Formula & Case & Method & Remark & Result \\
\hline
amorphous In-Zn-O with In:Zn = 2:1 & O atom (neighbours Zn at 2.07 Å (which has 4 O), Zn at 2.07 Å (4 O), In at 2.10 Å (5 O), In at 2.11 Å (6 O)), defect-free, quenched sample 2, 1 eV broadening, energy scale calibrated to ZnO's measured peak & r2SCAN with half a core hole & not checked against measurements; a learned potential made the glass & peak cross-section of the O K-edge absorption (1st of 4 peaks) 0.81 Mb; peak cross-section of the O K-edge absorption (2nd of 4 peaks) 0.81 Mb; peak cross-section of the O K-edge absorption (3rd of 4 peaks) 0.89 Mb; peak cross-section of the O K-edge absorption (4th of 4 peaks) 0.59 Mb \\
amorphous In-Zn-O with In:Zn = 5:1 & O atom (neighbours Zn at 1.94 Å (which has 4 O), In at 2.02 Å (6 O), In at 2.08 Å (6 O)), defect-free, quenched sample 3, 1 eV broadening, energy scale calibrated to ZnO's measured peak & r2SCAN with a full core hole & not checked against measurements; a learned potential made the glass & peak cross-section of the O K-edge absorption (1st of 3 peaks) 0.81 Mb; peak cross-section of the O K-edge absorption (2nd of 3 peaks) 0.73 Mb; peak cross-section of the O K-edge absorption (3rd of 3 peaks) 0.39 Mb \\
amorphous In-Ga-O with In:Ga = 2:1 & O atom (neighbours Ga at 1.93 Å (which has 5 O), In at 2.13 Å (5 O), In at 2.14 Å (5 O); 2.8 Å from the defect) at an O vacancy (charge 0; the missing O was bonded to 2 In and 1 Ga; nearest metals Ga at 1.7 Å, In at 1.9 Å, In at 2.4 Å, In at 3.0 Å and Ga at 3.1 Å), 1 eV broadening, energy scale calibrated to ZnO's measured peak & LAK with a full core hole on r2SCAN geometries & not checked against measurements; a learned potential made the glass & peak cross-section of the O K-edge absorption (1st of 4 peaks) 0.83 Mb; peak cross-section of the O K-edge absorption (2nd of 4 peaks) 0.63 Mb; peak cross-section of the O K-edge absorption (3rd of 4 peaks) 0.72 Mb; peak cross-section of the O K-edge absorption (4th of 4 peaks) 0.44 Mb \\
amorphous InGaZnO4 with a low mass density of 5.24 g cm⁻³ & O atom (neighbours Ga at 1.84 Å (which has 4 O), Ga at 1.84 Å (4 O), Zn at 2.02 Å (4 O)), defect-free, quenched sample 7, 1 eV broadening, energy scale calibrated to ZnO's measured peak & r2SCAN with half a core hole & not checked against measurements; a learned potential made the glass & peak cross-section of the O K-edge absorption (1st of 2 peaks) 1.40 Mb; peak cross-section of the O K-edge absorption (2nd of 2 peaks) 0.41 Mb \\
amorphous In-Zn-O with In:Zn = 1:2 & O atom (neighbours Zn at 2.02 Å (which has 4 O), Zn at 2.06 Å (4 O), Zn at 2.09 Å (4 O), In at 2.12 Å (5 O); 2.34 Å from the defect) at an O vacancy (charge +2; the missing O was bonded to 3 In and 2 Zn; nearest metals Zn at 2.2 Å, In at 2.4 Å, In at 2.4 Å, Zn at 2.4 Å and In at 2.6 Å), 1 eV broadening, energy scale calibrated to ZnO's measured peak & LAK with a full core hole on r2SCAN geometries & not checked against measurements; a learned potential made the glass & peak cross-section of the O K-edge absorption (1st of 2 peaks) 1.27 Mb; peak cross-section of the O K-edge absorption (2nd of 2 peaks) 0.54 Mb \\
amorphous In-Ga-O with In:Ga = 1:5 & O atom (of a hydroxyl; neighbours Ga at 1.88 Å (which has 5 O), Ga at 1.88 Å (4 O); H at 0.971 Å; 0.97 Å from the defect) at interstitial H (charge +1; as a hydroxyl; nearest metals Ga at 2.4 Å, Ga at 2.5 Å, Ga at 2.7 Å, Ga at 2.7 Å and In at 3.5 Å), 1 eV broadening, energy scale calibrated to ZnO's measured peak & r2SCAN with half a core hole & not checked against measurements; a learned potential made the glass; includes a lasting rearrangement of the glass & peak cross-section of the O K-edge absorption (the only peak) 1.93 Mb \\
amorphous Ga-Zn-O with Ga:Zn = 5:1 & O atom (neighbours Ga at 1.85 Å (which has 5 O), Ga at 1.87 Å (4 O), Ga at 2.02 Å (5 O); 1.45 Å from the defect) at an O vacancy (charge +2; the missing O was bonded to 3 Ga; nearest metals Ga at 1.8 Å, Ga at 2.0 Å, Ga at 2.4 Å, Ga at 3.2 Å and Ga at 3.2 Å), 1 eV broadening, energy scale calibrated to ZnO's measured peak & LAK with a full core hole on r2SCAN geometries & not checked against measurements; a learned potential made the glass & peak cross-section of the O K-edge absorption (1st of 5 peaks) 1.12 Mb; peak cross-section of the O K-edge absorption (2nd of 5 peaks) 0.81 Mb; peak cross-section of the O K-edge absorption (3rd of 5 peaks) 0.59 Mb; peak cross-section of the O K-edge absorption (4th of 5 peaks) 0.59 Mb; peak cross-section of the O K-edge absorption (5th of 5 peaks) 0.42 Mb \\
amorphous In-Ga-Zn oxide (In:Ga:Zn = 2:1:1) & O atom (neighbours Ga at 1.85 Å (which has 3 O), Zn at 1.93 Å (5 O), In at 2.07 Å (5 O); 2.33 Å from the defect) at an O vacancy (charge 0; the missing O was bonded to 1 In and 2 Ga; nearest metals Ga at 1.1 Å, Ga at 1.7 Å, In at 2.6 Å, In at 3.0 Å and Zn at 3.3 Å), 1 eV broadening, energy scale calibrated to ZnO's measured peak & r2SCAN with half a core hole & not checked against measurements; a learned potential made the glass & peak cross-section of the O K-edge absorption (1st of 5 peaks) 0.60 Mb; peak cross-section of the O K-edge absorption (2nd of 5 peaks) 0.93 Mb; peak cross-section of the O K-edge absorption (3rd of 5 peaks) 0.81 Mb; peak cross-section of the O K-edge absorption (4th of 5 peaks) 0.96 Mb; peak cross-section of the O K-edge absorption (5th of 5 peaks) 0.62 Mb \\
amorphous In-Ga-O with In:Ga = 1:2 & O atom (neighbours Ga at 1.85 Å (which has 5 O), Ga at 1.93 Å (5 O), In at 2.18 Å (5 O)), defect-free, quenched sample 1, 1 eV broadening, energy scale calibrated to ZnO's measured peak & r2SCAN with half a core hole & not checked against measurements; a learned potential made the glass & peak cross-section of the O K-edge absorption (1st of 3 peaks) 1.54 Mb; peak cross-section of the O K-edge absorption (2nd of 3 peaks) 0.60 Mb; peak cross-section of the O K-edge absorption (3rd of 3 peaks) 0.55 Mb \\
In2O3 with an amorphous structure & O atom (neighbours In at 2.07 Å (which has 6 O), In at 2.16 Å (6 O), In at 2.19 Å (6 O), In at 2.28 Å (7 O)), defect-free, quenched sample 6, 1 eV broadening, energy scale calibrated to ZnO's measured peak & LAK with a full core hole on r2SCAN geometries & not checked against measurements; a learned potential made the glass & peak cross-section of the O K-edge absorption (1st of 2 peaks) 1.37 Mb; peak cross-section of the O K-edge absorption (2nd of 2 peaks) 0.89 Mb \\
amorphous Ga-Zn-O with Ga:Zn = 2:1 & O atom (of a hydroxyl; neighbours Ga at 1.88 Å (which has 4 O), Zn at 2.02 Å (4 O); H at 0.980 Å; 0.98 Å from the defect) at interstitial H (charge +1; as a hydroxyl; nearest metals Ga at 2.4 Å, Zn at 2.4 Å, Ga at 2.6 Å, Ga at 3.1 Å and Ga at 3.3 Å), 1 eV broadening, energy scale calibrated to ZnO's measured peak & r2SCAN with a full core hole & not checked against measurements; a learned potential made the glass & peak cross-section of the O K-edge absorption (1st of 3 peaks) 1.06 Mb; peak cross-section of the O K-edge absorption (2nd of 3 peaks) 1.34 Mb; peak cross-section of the O K-edge absorption (3rd of 3 peaks) 0.94 Mb \\
amorphous Ga-Zn oxide (Ga:Zn = 1:2) & O atom (neighbours Ga at 1.97 Å (which has 5 O), Zn at 1.97 Å (4 O), Zn at 1.99 Å (4 O), Zn at 2.08 Å (5 O)), defect-free, quenched sample 3, 1 eV broadening, energy scale calibrated to ZnO's measured peak & LAK with a full core hole on r2SCAN geometries & not checked against measurements; a learned potential made the glass & peak cross-section of the O K-edge absorption (1st of 2 peaks) 1.33 Mb; peak cross-section of the O K-edge absorption (2nd of 2 peaks) 0.42 Mb \\
a-InGaZnO (In:Ga:Zn = 10:1:1) & O atom (neighbours Ga at 1.89 Å (which has 4 O), In at 2.19 Å (5 O), In at 2.20 Å (5 O), In at 2.51 Å (6 O)), defect-free, quenched sample 5, 1 eV broadening, energy scale calibrated to ZnO's measured peak & LAK with a full core hole on r2SCAN geometries & not checked against measurements; a learned potential made the glass & peak cross-section of the O K-edge absorption (1st of 3 peaks) 0.88 Mb; peak cross-section of the O K-edge absorption (2nd of 3 peaks) 1.01 Mb; peak cross-section of the O K-edge absorption (3rd of 3 peaks) 0.35 Mb \\
a-InGaZnO (In:Ga:Zn = 1:1:2) & mean spectrum of 8 random O atoms, defect-free, quenched sample 7, 1 eV broadening, energy scale calibrated to ZnO's measured peak & r2SCAN with half a core hole & not checked against measurements; a learned potential made the glass & peak cross-section of the O K-edge absorption (1st of 2 peaks) 0.99 Mb; peak cross-section of the O K-edge absorption (2nd of 2 peaks) 1.03 Mb \\
amorphous Ga-Zn-O with Ga:Zn = 1:1 & O atom (neighbours Ga at 1.83 Å (which has 4 O), Ga at 1.90 Å (4 O), Zn at 1.98 Å (4 O); 3.75 Å from the defect) at an O vacancy (charge 0; the missing O was bonded to 2 Ga and 2 Zn; nearest metals Ga at 1.2 Å, Ga at 1.6 Å, Zn at 2.4 Å, Zn at 2.4 Å and Zn at 3.4 Å), 1 eV broadening, energy scale calibrated to ZnO's measured peak & r2SCAN with half a core hole & not checked against measurements; a learned potential made the glass & peak cross-section of the O K-edge absorption (1st of 4 peaks) 0.99 Mb; peak cross-section of the O K-edge absorption (2nd of 4 peaks) 1.26 Mb; peak cross-section of the O K-edge absorption (3rd of 4 peaks) 0.53 Mb; peak cross-section of the O K-edge absorption (4th of 4 peaks) 0.48 Mb \\
amorphous In-Ga-Zn oxide (In:Ga:Zn = 3:1:2) & O atom (of a hydroxyl; neighbours Ga at 1.86 Å (which has 5 O), In at 2.11 Å (6 O); H at 1.015 Å; 1.01 Å from the defect) at interstitial H (charge +1; as a hydroxyl; nearest metals Ga at 2.3 Å, In at 2.7 Å, In at 2.7 Å, In at 2.9 Å and In at 2.9 Å), 1 eV broadening, energy scale calibrated to ZnO's measured peak & r2SCAN with a full core hole & not checked against measurements; a learned potential made the glass; includes a lasting rearrangement of the glass & peak cross-section of the O K-edge absorption (1st of 2 peaks) 1.21 Mb; peak cross-section of the O K-edge absorption (2nd of 2 peaks) 0.52 Mb \\
a-InGaZnO (In:Ga:Zn = 1:4:1) & O atom (neighbours Ga at 1.82 Å (which has 4 O), Ga at 1.87 Å (4 O), Ga at 1.99 Å (5 O)), defect-free, quenched sample 1, 1 eV broadening, energy scale calibrated to ZnO's measured peak & r2SCAN with half a core hole & not checked against measurements; a learned potential made the glass & peak cross-section of the O K-edge absorption (1st of 2 peaks) 0.96 Mb; peak cross-section of the O K-edge absorption (2nd of 2 peaks) 1.34 Mb \\
a-InGaZnO (In:Ga:Zn = 3:1:1) & O atom (neighbours In at 2.14 Å (which has 5 O), In at 2.32 Å (6 O), In at 2.34 Å (6 O), In at 2.41 Å (6 O)), defect-free, quenched sample 6, 1 eV broadening, energy scale calibrated to ZnO's measured peak & r2SCAN with half a core hole & not checked against measurements; a learned potential made the glass & peak cross-section of the O K-edge absorption (1st of 2 peaks) 1.00 Mb; peak cross-section of the O K-edge absorption (2nd of 2 peaks) 1.04 Mb \\
a-InGaZnO (In:Ga:Zn = 1:3:2) & O atom (neighbours Ga at 1.84 Å (which has 4 O), Zn at 2.01 Å (4 O), In at 2.05 Å (5 O)), defect-free, quenched sample 5, 1 eV broadening, energy scale calibrated to ZnO's measured peak & LAK with a full core hole on r2SCAN geometries & not checked against measurements; a learned potential made the glass & peak cross-section of the O K-edge absorption (1st of 2 peaks) 1.07 Mb; peak cross-section of the O K-edge absorption (2nd of 2 peaks) 0.37 Mb \\
a-InGaZnO (In:Ga:Zn = 1:3:6) & O atom (of a hydroxyl; neighbours Ga at 1.89 Å (which has 4 O), Zn at 2.10 Å (5 O), Zn at 2.21 Å (4 O); H at 0.977 Å; 0.98 Å from the defect) at interstitial H (charge +1; as a hydroxyl; nearest metals Zn at 2.3 Å, Ga at 2.5 Å, Ga at 2.6 Å, Zn at 2.7 Å and Ga at 3.1 Å), 1 eV broadening, energy scale calibrated to ZnO's measured peak & r2SCAN with half a core hole & not checked against measurements; a learned potential made the glass & peak cross-section of the O K-edge absorption (the only peak) 1.66 Mb \\
a-InGaZnO (In:Ga:Zn = 3:2:1) & O atom (neighbours Zn at 2.00 Å (which has 4 O), In at 2.08 Å (5 O), In at 2.23 Å (6 O), In at 2.27 Å (6 O)), defect-free, quenched sample 7, 1 eV broadening, energy scale calibrated to ZnO's measured peak & LAK with a full core hole on r2SCAN geometries & not checked against measurements; a learned potential made the glass & peak cross-section of the O K-edge absorption (1st of 4 peaks) 1.33 Mb; peak cross-section of the O K-edge absorption (2nd of 4 peaks) 0.65 Mb; peak cross-section of the O K-edge absorption (3rd of 4 peaks) 0.60 Mb; peak cross-section of the O K-edge absorption (4th of 4 peaks) 0.45 Mb \\
amorphous In-Zn oxide (In:Zn = 1:5) & mean spectrum of 8 random O atoms, defect-free, quenched sample 5, 1 eV broadening, energy scale calibrated to ZnO's measured peak & r2SCAN with half a core hole & not checked against measurements; a learned potential made the glass & peak cross-section of the O K-edge absorption (the only peak) 1.10 Mb \\
a-InGaZnO (In:Ga:Zn = 2:3:1) & O atom (of a hydroxyl; neighbours Ga at 1.89 Å (which has 5 O), In at 2.10 Å (6 O), Zn at 2.27 Å (5 O); H at 0.990 Å; 0.99 Å from the defect) at interstitial H (charge +1; as a hydroxyl; nearest metals Ga at 2.4 Å, Ga at 2.5 Å, Ga at 2.6 Å, In at 2.8 Å and Zn at 2.8 Å), 1 eV broadening, energy scale calibrated to ZnO's measured peak & LAK with a full core hole on r2SCAN geometries & not checked against measurements; a learned potential made the glass & peak cross-section of the O K-edge absorption (1st of 2 peaks) 0.92 Mb; peak cross-section of the O K-edge absorption (2nd of 2 peaks) 1.24 Mb \\
amorphous In-Ga-Zn oxide (In:Ga:Zn = 2:1:3) & O atom (neighbours In at 2.16 Å (which has 6 O), In at 2.17 Å (6 O), In at 2.19 Å (5 O), In at 2.20 Å (5 O); 2.98 Å from the defect) at an O vacancy (charge +2; the missing O was bonded to 2 In and 2 Zn; nearest metals In at 2.3 Å, In at 2.6 Å, Zn at 2.7 Å, Zn at 3.0 Å and Zn at 3.1 Å), 1 eV broadening, energy scale calibrated to ZnO's measured peak & r2SCAN with half a core hole & not checked against measurements; a learned potential made the glass & peak cross-section of the O K-edge absorption (1st of 3 peaks) 1.30 Mb; peak cross-section of the O K-edge absorption (2nd of 3 peaks) 0.95 Mb; peak cross-section of the O K-edge absorption (3rd of 3 peaks) 0.77 Mb \\
amorphous In-Ga-Zn oxide (In:Ga:Zn = 4:2:3) & mean spectrum of 8 random O atoms, defect-free, quenched sample 5, 1 eV broadening, energy scale calibrated to ZnO's measured peak & r2SCAN with a full core hole & not checked against measurements; a learned potential made the glass & peak cross-section of the O K-edge absorption (1st of 3 peaks) 0.94 Mb; peak cross-section of the O K-edge absorption (2nd of 3 peaks) 0.84 Mb; peak cross-section of the O K-edge absorption (3rd of 3 peaks) 0.73 Mb \\
a-InGaZnO (In:Ga:Zn = 1:2:1) & O atom (neighbours Ga at 1.82 Å (which has 4 O), Ga at 1.84 Å (5 O), Ga at 2.08 Å (5 O)), defect-free, quenched sample 6, 1 eV broadening, energy scale calibrated to ZnO's measured peak & r2SCAN with a full core hole & not checked against measurements; a learned potential made the glass & peak cross-section of the O K-edge absorption (1st of 3 peaks) 0.90 Mb; peak cross-section of the O K-edge absorption (2nd of 3 peaks) 1.19 Mb; peak cross-section of the O K-edge absorption (3rd of 3 peaks) 0.42 Mb \\